1. [Ag(C$_{6}$H$_{4}$N$_{3}$)(H$_{2}$O)]⁰(aq), linear, singlet, ligand bound by 1 ring N; ligand, in any protonation state: benzotriazole: B3LYP-D4/C-PCM with no outer waters bond length d(Ag–N) to the ligand's ring donor atom 2.079 angstrom, Ag–OH2 bond length 2.174 angstrom